{"formula": "Br-covered NiAl(110) (4.3 Br/nm² on the terrace)", "case": "etch step *NiBr + *Br → NiBr2(g) (the Ni is an adatom, and takes Br from the terrace), 0.92 nm² supercell", "xc": "rev-vdW-DF2//r2SCAN+rVV10", "remark": "not checked against measurements; the open-shell product is less sure", "reaction energy (to the separated products) [eV]": 3.11, "desorption energy of the gaseous product (from its lowest adsorbed form found) [eV]": 3.27}
{"formula": "RuH(PF3)2* → Ru(PF3)2* + H* on Al/Ru-terminated RuAl(110)", "xc": "r2SCAN+rVV10//rev-vdW-DF2", "remark": "this method puts whole depositions too far uphill; a pose with a barely broken bond is lower; the slab's lower magnetic state isn't used", "reaction energy (each species adsorbed separately) [eV]": -0.34}
{"formula": "reaction Al(CH3CH(CH2)CH3)2(CH3)* → Al(CH3CH(CH2)CH3)2* + CH3* on Al-terminated D023-ZrAl3(110)", "xc": "optB88-vdW//rev-vdW-DF2", "remark": "this method puts whole depositions too far uphill", "reaction energy (each species adsorbed separately) [eV]": -0.10}
{"formula": "the reaction Ru(Me-amd)2* + O* → Ru(CH3NC(CH3)NCH2)(Me-amd)* + OH* on Ru(10-15)", "case": "Me-amd: N,N'-dimethylacetamidinate", "xc": "r2SCAN+rVV10//rev-vdW-DF2", "remark": "this method puts whole depositions too far uphill", "reaction energy (each species adsorbed separately) [eV]": 0.09}
{"formula": "Al(CH3)_ads + H_ads → Al_ads + CH4_ads on the (100) surface of rhodium", "xc": "rev-vdW-DF2", "remark": "this method puts whole depositions too far uphill", "reaction energy (each species adsorbed separately) [eV]": 0.35}
{"formula": "Ge(100)-(2×1):F with one F per dimer atom", "case": "etch step (*Ge)GeF3 + HF(g) → *GeH + GeF4(g) (HF breaking the last Ge-Ge back bond; once the site has reacted with 2 F2), cell area 1.28 nm²", "xc": "rev-vdW-DF2//r2SCAN+rVV10", "remark": "not checked against measurements; may include the relief of strain in an etched pit; other bonds change too", "reaction energy (from the separated reactants to the adsorbed products, before desorption) [eV]": 0.04, "desorption energy of the gaseous product [eV]": 0.38}
{"formula": "SiH4* → SiH3* + H* step on CsCl-type RuSi(110) with Ru/Si termination and a tmm precoverage of 2.1 nm⁻²", "case": "0.97 nm² cell, tmm: trimethylenemethane", "xc": "r2SCAN+rVV10//rev-vdW-DF2", "remark": "not checked against measurements; it may split as it lands", "reaction energy (each species adsorbed separately) [eV]": -0.20}
{"formula": "amorphous Al2SiO5 network", "case": "reaction Si-O + H2 → Si-H + H-O of one molecule with one Si-O bond, lowest value found among bonds of this type", "xc": "r2SCAN on r2SCAN+rVV10 geometries", "remark": "the same calculation in r2SCAN+rVV10 missed its lab check on reaction energies; a learned potential made the glass; the search is unsure in glasses with a metal", "reaction energy (from the free gas and the empty glass, negative if favourable) [eV]": 0.56}
{"formula": "amorphous hydrogenated silicon-rich nitride (SiN:H) with 13 atomic percent hydrogen (simulation cell Si52N56H16)", "case": "reaction Si-H + H2 → Si-H + H2 of one molecule with one Si-H bond, mean of representative bonds, n = 3", "xc": "rev-vdW-DF2 on r2SCAN+rVV10 geometries", "remark": "the same calculation in r2SCAN+rVV10 missed its lab check on reaction energies; the glass is a bond-switching model; an exchange, so it measures only a rearrangement of the glass", "reaction energy (from the free gas and the empty glass, with the by-product removed to the gas, negative if favourable) [eV]": 0.00}
{"formula": "(01-12) surface of α-AlF3 at its pentacoordinate site", "case": "ligand transfer F* + SiCl4 → Cl* + SiFCl3, which hands Cl to a top Al atom (originally bonded to 5 F; already with 1 Cl in place of as many F), 1.92 nm² supercell", "xc": "HSE06-D3(BJ)//r2SCAN+rVV10", "remark": "not checked against measurements; other bonds change too; the ligand ends on another atom", "reaction energy (from the most strongly bound state found to the separated products) [eV]": 1.03}
{"formula": "otherwise bare Ge(001)-(2×1)", "case": "reaction SiH2Cl* → SiHCl* + H* (decomposition of an adsorbed fragment; the group's H moves to a surface Ge atom that is two bonds from its site, and its Si atom bonds to a surface Ge atom that is two bonds from its site) at the two atoms of one dimer (Ge-SiH2Cl and Sn-Cl), 2.56 nm² supercell", "xc": "r2SCAN+rVV10", "remark": "not checked against measurements; the reference surface relaxed to a lower form", "reaction energy (to the product, at the best site found) [eV]": -0.14}
{"formula": "the reaction Si2Cl6* → SiCl2SiCl3* + Cl* on Si-terminated IrSi(011) (axes b < a < c) precovered with 10.2 P per nm²", "case": "1.57 nm² cell", "xc": "RPBE//rev-vdW-DF2", "remark": "not checked against measurements; the surface itself rearranges; the layer rearranges into a higher form than its reference, and a lower one may exist; an adsorbed state may be short-lived", "reaction energy (each species adsorbed separately) [eV]": 0.35}
{"formula": "elementary step HCOOH* → HCO* + OH* over Ir(111) in the presence of 2.9 preadsorbed CH2CHCH2 species per nm²", "case": "supercell area of 1.03 nm²", "xc": "rev-vdW-DF2", "remark": "not checked against measurements", "reaction energy (each species adsorbed separately) [eV]": -0.04}
{"formula": "adsorbate-free Si0.5Ge0.5(100)-p(2×2) (buckled dimers)", "case": "etch step ClF3(g) → ClF (near the surface, with no covalent bond to it) + F (on 1 Ge) + F (on 1 Si) (ClF3 breaking its Cl-F bond), cell area 1.22 nm²", "xc": "rev-vdW-DF2//r2SCAN+rVV10", "remark": "not checked against measurements; a lower product lies off this path; one random arrangement of the alloy", "reaction energy (from the separated reactants to the product) [eV]": -6.11}
{"formula": "reaction Co(cyclo[CCHCHCHCH])(CO)2* → Co(CO)2* + cyclo[CCHCHCHCH]* on Co/Si-terminated CoSi2(110)", "xc": "RPBE//rev-vdW-DF2", "remark": "this method puts whole depositions too far uphill", "reaction energy (each species adsorbed separately) [eV]": 0.00}
{"formula": "NiCl2 (10-14) surface", "case": "ligand transfer Cl* + Hdmae → dmae* + HCl (dmae = 2-dimethylaminoethoxide), which hands dmae to a top Ni atom (originally bonded to 5 Cl), 1.44 nm² supercell", "xc": "ωB97M-V//r2SCAN+rVV10", "remark": "not checked against measurements; the product has a lower form", "reaction energy (from the separated reactants to the separated products) [eV]": -0.46, "desorption energy of the gaseous product [eV]": 0.33}
{"formula": "the reaction SiFCH3* → CH3* + SiF* on Si-terminated Mo5Si3(110)", "xc": "rev-vdW-DF2", "remark": "not checked against measurements", "reaction energy (each species adsorbed separately) [eV]": 0.34}
{"formula": "reaction Sc(CH3NCH2)* → Sc* + CH3NCH2* on Sc/Si-terminated ScSi(010) (axes c < a < b)", "xc": "optB88-vdW//rev-vdW-DF2", "remark": "this method puts whole depositions too far uphill", "reaction energy (each species adsorbed separately) [eV]": 1.57}
{"formula": "hydroxylated wurtzite ZnO(0001) (5.6 bridging OH nm⁻²)", "case": "reaction O-H* + Hf(NMe2)4 → O-Hf(NMe2)3* + HNMe2 (first ligand exchange), 1.08 nm² supercell", "xc": "rev-vdW-DF2//r2SCAN+rVV10", "remark": "not checked against measurements; the polar slab has an unscreened field", "reaction energy (from the separated reactants to the separated products, at the best site found) [eV]": -2.68}
{"formula": "reaction TiCpCl3* + H* → TiCl3* + CpH* on Si/Ti-terminated C54-TiSi2(131) (axes a < b < c)", "xc": "rev-vdW-DF2", "remark": "this method puts whole depositions too far uphill", "reaction energy (each species adsorbed separately) [eV]": -0.73}
{"formula": "Ta(110) at a terrace loading of 3.3 F/nm²", "case": "etch step *TaOF + *F → TaOF2(g) (the Ta is an adatom, and takes F from the terrace), 1.23 nm² supercell", "xc": "rev-vdW-DF2//r2SCAN+rVV10", "remark": "not checked against measurements; its electronic state is in doubt", "reaction energy (to the adsorbed products, before desorption) [eV]": 0.83, "reaction energy (to the adsorbed product in its lowest form found) [eV]": 0.23}
{"formula": "the reaction Hf(NH3)F2* → Hf(NH3)F* + F* on Hf/N-terminated HfN(100)", "xc": "RPBE//rev-vdW-DF2", "remark": "this method puts whole depositions too far uphill", "reaction energy (each species adsorbed separately) [eV]": 0.84}
{"formula": "the reaction AlH2(N(CH3)3)* → AlH2* + N(CH3)3* on Al-terminated Ni2Al3(10-11)", "xc": "optB88-vdW//rev-vdW-DF2", "remark": "this method puts whole depositions too far uphill", "reaction energy (each species adsorbed separately) [eV]": -0.08}
{"formula": "the reaction Zr(MeCp)2* + H* → Zr(MeCp)* + MeCpH* on Si-terminated ZrSi2(021) (axes c < a < b)", "case": "MeCpH: 1-methylcyclopentadiene", "xc": "optB88-vdW//rev-vdW-DF2", "remark": "this method puts whole depositions too far uphill", "reaction energy (each species adsorbed separately) [eV]": -0.10}
{"formula": "clean GaN (10-10) facet", "case": "reaction Zn(C2H5)2(g) → ZnC2H5* + C2H5* (dissociative adsorption; ZnC2H5 goes to the N atom and C2H5 to the Ga atom) at two top atoms that face each other across a trough (bare Ga and bare N), 1.32 nm² supercell", "xc": "RPBE//r2SCAN+rVV10", "remark": "not checked against measurements", "reaction energy (from the separated reactants to the product) [eV]": -0.74}
{"formula": "otherwise bare GaAs(110) surface under +1.5% biaxial strain", "case": "reaction CH3* + H* → CH4(g) (recombinative desorption) at two bonded surface atoms (Ga-CH3 and As-H), 1.39 nm² supercell", "xc": "rev-vdW-DF2//r2SCAN+rVV10", "remark": "not checked against measurements", "reaction energy (to the separated products) [eV]": -0.26, "reaction energy (to the adsorbed products, before desorption) [eV]": -0.41, "desorption energy of the gaseous product [eV]": 0.15}
{"formula": "α-cristobalite SiO2(101) with a single-silanol surface concentration of 4.9 × 10¹⁴ cm⁻²", "case": "reaction O-Ta(NMe2)4* + OH → O-Ta(NMe2)3(NMeCH2)* + H2O (hydrogen abstraction by a radical; following O-H* + Ta(NMe2)5 → O-Ta(NMe2)4* + HNMe2; the grafted Ta is bonded to one O of the surface), cell area 1.63 nm²", "xc": "r2SCAN+rVV10", "remark": "not checked against measurements", "reaction energy (from the separated reactants to the separated products) [eV]": -1.42, "reaction energy (from the separated reactants to the adsorbed products, before desorption) [eV]": -1.68, "desorption energy of the gaseous product [eV]": 0.26}
{"formula": "CoH(PF3)4* → CoH(PF3)3* + PF3* on Co(0001)", "xc": "r2SCAN+rVV10//rev-vdW-DF2", "remark": "this method puts whole depositions too far uphill", "reaction energy (each species adsorbed separately) [eV]": -2.35}
{"formula": "porous organosilicate glass (SiCOH) with a CH3:Si ratio of 2:3 (Si27C18O45H54 model)", "case": "reaction Si-O + H2S → Si-SH + H-O of one molecule with one Si-O bond, single reaction site picked for a low TS: breaking bond 1.61 Å, first shell of attacked Si 4 O, first shell of leaving O 2 Si, angle at leaving atom 146°", "xc": "r2SCAN on r2SCAN+rVV10 geometries", "remark": "the same calculation in r2SCAN+rVV10 missed its lab check on reaction energies; the glass is a bond-switching model", "reaction energy (from the free gas and the empty glass, negative if favourable) [eV]": 0.84}
{"formula": "bare TiO2-terminated tetragonal SrTiO3(001)", "case": "etch step CCl4(g) → CCl3 (on 2 Ti) + Cl (on 1 Ti), where the CCl3 is held only through its Cl, with no bond from its C to the surface (CCl4 breaking its C-Cl bond), 1.21 nm² supercell", "xc": "HSE06-D3(BJ)//r2SCAN+rVV10", "remark": "not checked against measurements; its electronic state is in doubt", "reaction energy (from the separated reactants to the product) [eV]": 0.83}
{"formula": "reaction Ti(N(CH3)2)2Cl2* + SiI3* → Ti(N(CH3)2)2Cl* + SiClI3* on Si/Ti-terminated Ti5Si3(0001)", "xc": "rev-vdW-DF2", "remark": "this method puts whole depositions too far uphill; the program warned about an electronic state; an adsorbed state has a lower form, perhaps behind a barrier; a pose with a barely broken bond is lower", "reaction energy (each species adsorbed separately) [eV]": 2.12}
{"formula": "diamond (110) face with all other surface sites capped by H atoms", "case": "reaction SiH2(g) → SiH2* (addition to dangling bonds; one Si atom bonds to the bare site) at a bare C atom, H bonded to a neighbouring C, A = 1.07 nm² per cell", "xc": "rev-vdW-DF2//r2SCAN+rVV10", "remark": "not checked against measurements; a structure isn't fully relaxed", "reaction energy (from the separated reactants to the product) [eV]": -2.23}